At the HSE06 hybrid DFT level, MnMoBO4 (P2_1) shows a net magnetic moment of 0.00 μB/atom.
At the DFT (PBEsol) level, Ti3Mn6Al2Si2 (R-3m) (remark: the magnetic order is undecided) shows a net magnetic moment of 0.31 μB/atom.